Computed values

When a short-circuited Mo(110)/Hf₀.₅Zr₀.₅O₂(001)/Mo(110) capacitor with a polar Pca2_1 film (8 cation planes thick, ordered alloy, bcc Mo strained to fit the film, single domain, polarization counted from cubic fluorite, with Si in place of all the outermost cations at its top interface, polarized toward the top interface) is calculated with PBEsol on r2SCAN+rVV10 geometries (remark: not checked against measurements; an interface reacted), the shift in the top-electrode electron injection barrier, referenced to the stoichiometric interface is -0.49 eV.
We ran LDA on r2SCAN+rVV10 geometries on a short-circuited Ru(0001)/Hf₀.₅Zr₀.₅O₂(111)/Ru(0001) capacitor with a polar Pca2_1 film (6 cation planes thick, ordered alloy, hcp Ru strained to fit the film, abrupt single-domain model, polarization counted from cubic fluorite, with Si in place of all the outermost cations at its top interface, polarized toward the top interface) (remark: not checked against measurements; the film became distorted at an interface) and found that its shift in the top-electrode electron injection barrier, referenced to the stoichiometric interface is 0.25 eV.
We ran PBEsol on r2SCAN+rVV10 geometries on a short-circuited W(110)/Hf₀.₅Zr₀.₅O₂(001)/W(110) capacitor with a polar Pca2_1 film (8 cation layers thick, ordered alloy, bcc W strained to match the film, abrupt interfaces, single domain, polarization relative to cubic fluorite, 1/2 extra N per outermost cation at the top interface, P pointing away from that interface) (remark: not checked against measurements) and found that its shift in the top-electrode electron injection barrier, referenced to the stoichiometric interface is 0.16 eV.